DFT results

Compound  Symmetry  Case  Functional  Remark  E_vac − E_CBM [eV]
AlGa2Sb3 (100)  Cmc21  19.4 Å thick film  HSEsol  -  3.7
AlAgMg2S4 (100)  I-42m  5.7 Å thick film  HSE06  -  4.2
GaSF  R3m  sheet, 2 layers  rVV10  doubtful  4.0
Pt3Zr2Se10  C2/m  two-dimensional (2D) nanosheet, 1L nanosheet  r2SCAN+rVV10  -  4.6
In5As2Sb3 (010)  Imm2  11.2 Å thick film  rMS-RPBEl  -  4.1
InSbS2Se  P21/m  two-dimensional (2D) nanosheet, thickness of 2 layers  HSEsol  -  4.2
SrBiO2Br  P21/m  (010) surface, 4.2 Å film  HSE06  -  2.6
TaAlN2  P3m1  (11-20) surface, 6.2 Å film  r2SCAN  -  3.1
ScAlO3 perovskite  Pnma  (100) surface, 7.8 Å film  HISS  -  2.5
SrSeO4 (strontium selenate)  Cmcm  (001) face, 11.3 Å thick film  PBEsol  -  3.5
Pb5SSe3Te  Cm  (010) surface, 6.5 Å film  HISS  -  3.8
SnMgGe2O6  R3  two-dimensional (2D) nanosheet, thickness of 2 layers  HSE06  doubtful  2.2
SnPbS2 (10-10)  P-3m1  11.9 Å thick film  r2SCAN  -  3.9
Ti2CeO6 (11-20)  P-31m  5.1 Å thick film  PBEsol  -  5.3
La2TaN3O  Immm  (100) surface, 5.9 Å film  r2SCAN+rVV10  -  1.9
PdPt3S8  R-3m  two-dimensional (2D) nanosheet, thickness of 2 layers  rev-vdW-DF2  -  5.5